DFT results

HfVN2 [P-6m2] by r²SCAN => length of lattice vector a 3.579 Å, length of lattice vector c 4.323 Å
SnSSe [P3m1], 2D sheet, 4 layers by PBE+D3(BJ) (remark: doubtful) => CBM depth below vacuum 5.54 eV
GaAlPAs(11-20) surface [P3m1], 9.8 Å film by r²SCAN => CBM depth below vacuum 3.83 eV
HfTiN2(1 1 0) surface [P4/mmm], 6.6 Å film by PBE => surface formation energy 1.30 J m⁻²